Simulation summary

gaseous CrCp(CO)(NO), name: carbonyl(cyclopentadienyl)(nitrosyl)chromium by G0W0@ωB97X-D3(BJ)//ωB97X-D3(BJ) (remark: not checked against measurements; spin-contaminated) => binding energy of occupied level 1, counted from the highest, with levels of like energy grouped 7.4 eV, binding energy of occupied level 2, counted from the highest, with levels of like energy grouped 7.8 eV, binding energy of occupied level 3, counted from the highest, with levels of like energy grouped 8.5 eV, binding energy of occupied level 4, counted from the highest, with levels of like energy grouped 8.7 eV, binding energy of occupied level 5, counted from the highest, with levels of like energy grouped 8.9 eV, binding energy of occupied level 6, counted from the highest, with levels of like energy grouped 9.4 eV
gaseous WF5(OEt), name: ethoxopentafluorotungsten by G0W0@ωB97X-D3(BJ)//ωB97X-D3(BJ) (remark: not checked against measurements) => binding energy of occupied level 1, counted from the highest, with levels of like energy grouped 12.7 eV, binding energy of occupied level 2, counted from the highest, with levels of like energy grouped 12.8 eV, binding energy of occupied level 3, counted from the highest, with levels of like energy grouped 14.3 eV, binding energy of occupied level 4, counted from the highest, with levels of like energy grouped 14.6 eV, binding energy of occupied level 5, counted from the highest, with levels of like energy grouped 14.6 eV, binding energy of occupied level 6, counted from the highest, with levels of like energy grouped 14.7 eV
gaseous [AlBr3]2, name: aluminium tribromide dimer by G0W0@ωB97X-D3(BJ)//ωB97X-D3(BJ) => binding energy of occupied level 1, counted from the highest, with levels of like energy grouped 10.9 eV
gaseous GaCl2(NH3), name: amminedichlorogallium by G0W0@ωB97X-D3(BJ)//ωB97X-D3(BJ) (remark: not checked against measurements) => binding energy of occupied level 1, counted from the highest, with levels of like energy grouped 8.0 eV, binding energy of occupied level 2, counted from the highest, with levels of like energy grouped 10.9 eV, binding energy of occupied level 3, counted from the highest, with levels of like energy grouped 11.2 eV, binding energy of occupied level 4, counted from the highest, with levels of like energy grouped 11.3 eV, binding energy of occupied level 5, counted from the highest, with levels of like energy grouped 11.6 eV, binding energy of occupied level 6, counted from the highest, with levels of like energy grouped 11.9 eV
gaseous ZrOCl, name: chlorooxozirconium by G0W0@ωB97X-D3(BJ)//ωB97X-D3(BJ) (remark: not checked against measurements) => binding energy of occupied level 1, counted from the highest, with levels of like energy grouped 7.2 eV, binding energy of occupied level 2, counted from the highest, with levels of like energy grouped 11.0 eV, binding energy of occupied level 3, counted from the highest, with levels of like energy grouped 11.6 eV, binding energy of occupied level 4, counted from the highest, with levels of like energy grouped 11.6 eV, binding energy of occupied level 5, counted from the highest, with levels of like energy grouped 11.8 eV, binding energy of occupied level 6, counted from the highest, with levels of like energy grouped 12.1 eV
gaseous TiF4(CO), name: carbonyltetrafluorotitanium by G0W0@ωB97X-D3(BJ)//ωB97X-D3(BJ) (remark: not checked against measurements) => binding energy of occupied level 1, counted from the highest, with levels of like energy grouped 14.5 eV, binding energy of occupied level 2, counted from the highest, with levels of like energy grouped 15.2 eV, binding energy of occupied level 3, counted from the highest, with levels of like energy grouped 15.7 eV, binding energy of occupied level 4, counted from the highest, with levels of like energy grouped 16.1 eV, binding energy of occupied level 5, counted from the highest, with levels of like energy grouped 16.6 eV, binding energy of occupied level 6, counted from the highest, with levels of like energy grouped 16.9 eV
gaseous RuCpCl(CO)2, name: dicarbonylchloro(cyclopentadienyl)ruthenium by G0W0@ωB97X-D3(BJ)//ωB97X-D3(BJ) (remark: not checked against measurements) => binding energy of occupied level 1, counted from the highest, with levels of like energy grouped 8.4 eV, binding energy of occupied level 2, counted from the highest, with levels of like energy grouped 8.8 eV, binding energy of occupied level 3, counted from the highest, with levels of like energy grouped 9.4 eV, binding energy of occupied level 4, counted from the highest, with levels of like energy grouped 10.4 eV, binding energy of occupied level 5, counted from the highest, with levels of like energy grouped 10.5 eV, binding energy of occupied level 6, counted from the highest, with levels of like energy grouped 10.8 eV
gaseous TaCl5(NH3), name: amminepentachlorotantalum by G0W0@ωB97X-D3(BJ)//ωB97X-D3(BJ) (remark: not checked against measurements) => binding energy of occupied level 1, counted from the highest, with levels of like energy grouped 10.7 eV, binding energy of occupied level 2, counted from the highest, with levels of like energy grouped 11.4 eV, binding energy of occupied level 3, counted from the highest, with levels of like energy grouped 11.7 eV, binding energy of occupied level 4, counted from the highest, with levels of like energy grouped 12.8 eV, binding energy of occupied level 5, counted from the highest, with levels of like energy grouped 13.2 eV, binding energy of occupied level 6, counted from the highest, with levels of like energy grouped 13.5 eV
gaseous AlCl3(NHMe2), name: trichloro(dimethylamine)aluminium by G0W0@ωB97X-D3(BJ)//ωB97X-D3(BJ) => binding energy of occupied level 1, counted from the highest, with levels of like energy grouped 11.1 eV
gaseous VO(OMe), name: methoxooxovanadium by G0W0@ωB97X-D3(BJ)//ωB97X-D3(BJ) (remark: not checked against measurements) => binding energy of occupied level 1, counted from the highest, with levels of like energy grouped 8.5 eV, binding energy of occupied level 2, counted from the highest, with levels of like energy grouped 10.5 eV, binding energy of occupied level 3, counted from the highest, with levels of like energy grouped 11.3 eV, binding energy of occupied level 4, counted from the highest, with levels of like energy grouped 11.7 eV, binding energy of occupied level 5, counted from the highest, with levels of like energy grouped 15.4 eV, binding energy of occupied level 6, counted from the highest, with levels of like energy grouped 15.5 eV
gaseous TiMeCl3, name: trichloro(methyl)titanium by G0W0@ωB97X-D3(BJ)//ωB97X-D3(BJ) (remark: not checked against measurements) => binding energy of occupied level 1, counted from the highest, with levels of like energy grouped 11.1 eV, binding energy of occupied level 2, counted from the highest, with levels of like energy grouped 11.8 eV, binding energy of occupied level 3, counted from the highest, with levels of like energy grouped 12.1 eV, binding energy of occupied level 4, counted from the highest, with levels of like energy grouped 12.7 eV, binding energy of occupied level 5, counted from the highest, with levels of like energy grouped 13.2 eV, binding energy of occupied level 6, counted from the highest, with levels of like energy grouped 13.7 eV
gaseous FeO, name: iron monoxide by G0W0@ωB97X-D3(BJ)//ωB97X-D3(BJ) (remark: not checked against measurements) => binding energy of occupied level 1, counted from the highest, with levels of like energy grouped 8.5 eV, binding energy of occupied level 2, counted from the highest, with levels of like energy grouped 9.1 eV, binding energy of occupied level 3, counted from the highest, with levels of like energy grouped 9.1 eV, binding energy of occupied level 4, counted from the highest, with levels of like energy grouped 10.1 eV, binding energy of occupied level 5, counted from the highest, with levels of like energy grouped 10.8 eV, binding energy of occupied level 6, counted from the highest, with levels of like energy grouped 11.1 eV
gaseous Co(EtCp)H, name: (ethylcyclopentadienyl)hydridocobalt by G0W0@ωB97X-D3(BJ)//ωB97X-D3(BJ) (remark: not checked against measurements) => binding energy of occupied level 1, counted from the highest, with levels of like energy grouped 8.2 eV, binding energy of occupied level 2, counted from the highest, with levels of like energy grouped 8.5 eV, binding energy of occupied level 3, counted from the highest, with levels of like energy grouped 8.8 eV, binding energy of occupied level 4, counted from the highest, with levels of like energy grouped 9.2 eV, binding energy of occupied level 5, counted from the highest, with levels of like energy grouped 9.5 eV, binding energy of occupied level 6, counted from the highest, with levels of like energy grouped 9.6 eV
gaseous Co(CO)2(NO)(PH3), name: dicarbonyl(nitrosyl)(phosphine)cobalt by G0W0@ωB97X-D3(BJ)//ωB97X-D3(BJ) (remark: not checked against measurements; spin-contaminated) => binding energy of occupied level 1, counted from the highest, with levels of like energy grouped 7.9 eV, binding energy of occupied level 2, counted from the highest, with levels of like energy grouped 8.1 eV, binding energy of occupied level 3, counted from the highest, with levels of like energy grouped 8.5 eV, binding energy of occupied level 4, counted from the highest, with levels of like energy grouped 8.6 eV, binding energy of occupied level 5, counted from the highest, with levels of like energy grouped 8.7 eV, binding energy of occupied level 6, counted from the highest, with levels of like energy grouped 9.5 eV
gaseous RhCp(PF3), name: (cyclopentadienyl)(trifluorophosphine)rhodium by G0W0@ωB97X-D3(BJ)//ωB97X-D3(BJ) (remark: not checked against measurements; a ground state's spin is unsure) => binding energy of occupied level 1, counted from the highest, with levels of like energy grouped 7.0 eV, binding energy of occupied level 2, counted from the highest, with levels of like energy grouped 8.0 eV, binding energy of occupied level 3, counted from the highest, with levels of like energy grouped 8.7 eV, binding energy of occupied level 4, counted from the highest, with levels of like energy grouped 9.5 eV, binding energy of occupied level 5, counted from the highest, with levels of like energy grouped 10.2 eV, binding energy of occupied level 6, counted from the highest, with levels of like energy grouped 10.3 eV
gaseous GaF2I, name: difluoroiodogallium by G0W0@ωB97X-D3(BJ)//ωB97X-D3(BJ) => binding energy of occupied level 1, counted from the highest, with levels of like energy grouped 11.0 eV
gaseous PbI2, name: lead diiodide by G0W0@ωB97X-D3(BJ)//ωB97X-D3(BJ) => binding energy of occupied level 1, counted from the highest, with levels of like energy grouped 9.2 eV
gaseous Au(OH), name: hydroxogold by G0W0@ωB97X-D3(BJ)//ωB97X-D3(BJ) (remark: not checked against measurements) => binding energy of occupied level 1, counted from the highest, with levels of like energy grouped 9.8 eV, binding energy of occupied level 2, counted from the highest, with levels of like energy grouped 10.1 eV, binding energy of occupied level 3, counted from the highest, with levels of like energy grouped 11.4 eV, binding energy of occupied level 4, counted from the highest, with levels of like energy grouped 11.6 eV, binding energy of occupied level 5, counted from the highest, with levels of like energy grouped 12.8 eV, binding energy of occupied level 6, counted from the highest, with levels of like energy grouped 13.1 eV
gaseous Li(allyl), name: (allyl)lithium by G0W0@ωB97X-D3(BJ)//ωB97X-D3(BJ) => binding energy of occupied level 1, counted from the highest, with levels of like energy grouped 6.9 eV
gaseous CHI3, name: triiodomethane by G0W0@ωB97X-D3(BJ)//ωB97X-D3(BJ) => binding energy of occupied level 1, counted from the highest, with levels of like energy grouped 9.3 eV, binding energy of occupied level 2, counted from the highest, with levels of like energy grouped 9.7 eV, binding energy of occupied level 3, counted from the highest, with levels of like energy grouped 10.1 eV, binding energy of occupied level 4, counted from the highest, with levels of like energy grouped 10.5 eV, binding energy of occupied level 5, counted from the highest, with levels of like energy grouped 13.4 eV, binding energy of occupied level 6, counted from the highest, with levels of like energy grouped 15.0 eV
gaseous In(C5Me5), name: (pentamethylcyclopentadienyl)indium by G0W0@ωB97X-D3(BJ)//ωB97X-D3(BJ) => binding energy of occupied level 1, counted from the highest, with levels of like energy grouped 7.5 eV
gaseous InMe3(PH3), name: trimethyl(phosphine)indium by G0W0@ωB97X-D3(BJ)//ωB97X-D3(BJ) => binding energy of occupied level 1, counted from the highest, with levels of like energy grouped 8.8 eV
gaseous SiH(NEt2)2, name: bis(diethylamido)hydridosilicon by G0W0@ωB97X-D3(BJ)//ωB97X-D3(BJ) (remark: not checked against measurements) => binding energy of occupied level 1, counted from the highest, with levels of like energy grouped 6.9 eV, binding energy of occupied level 2, counted from the highest, with levels of like energy grouped 8.3 eV, binding energy of occupied level 3, counted from the highest, with levels of like energy grouped 8.7 eV, binding energy of occupied level 4, counted from the highest, with levels of like energy grouped 9.5 eV, binding energy of occupied level 5, counted from the highest, with levels of like energy grouped 11.5 eV, binding energy of occupied level 6, counted from the highest, with levels of like energy grouped 11.6 eV
gaseous GaBr3(NCMe), name: (acetonitrile)tribromogallium by G0W0@ωB97X-D3(BJ)//ωB97X-D3(BJ) => binding energy of occupied level 1, counted from the highest, with levels of like energy grouped 9.9 eV
gaseous BH2(iPr), name: isopropylborane by G0W0@ωB97X-D3(BJ)//ωB97X-D3(BJ) => binding energy of occupied level 1, counted from the highest, with levels of like energy grouped 11.1 eV, binding energy of occupied level 2, counted from the highest, with levels of like energy grouped 11.8 eV, binding energy of occupied level 3, counted from the highest, with levels of like energy grouped 12.6 eV, binding energy of occupied level 4, counted from the highest, with levels of like energy grouped 13.8 eV, binding energy of occupied level 5, counted from the highest, with levels of like energy grouped 14.7 eV, binding energy of occupied level 6, counted from the highest, with levels of like energy grouped 15.6 eV
gaseous GeMe3(NHtBu), name: (tert-butylamino)trimethylgermane by G0W0@ωB97X-D3(BJ)//ωB97X-D3(BJ) => binding energy of occupied level 1, counted from the highest, with levels of like energy grouped 8.4 eV, binding energy of occupied level 2, counted from the highest, with levels of like energy grouped 10.5 eV, binding energy of occupied level 3, counted from the highest, with levels of like energy grouped 11.1 eV, binding energy of occupied level 4, counted from the highest, with levels of like energy grouped 12.0 eV, binding energy of occupied level 5, counted from the highest, with levels of like energy grouped 13.0 eV, binding energy of occupied level 6, counted from the highest, with levels of like energy grouped 13.1 eV